the PbCuScS₃ (010) surface in #63 was studied in r2SCAN (remark: may be polar), where its surface energy equals 1.03 J/m2.
Within r2SCAN, the GdFeNi₂Cu₂ (001) surface in #65 is found to have a surface energy of 1.85 J/m2.
Within r2SCAN, the KZn₄As₂P (001) surface in #123 (another termination) (remark: may be polar) is found to have a surface energy of 0.70 J/m2.
Within r2SCAN, the In₃SnO₆ (0001) surface in #148 is found to have a surface energy of 0.45 J/m2.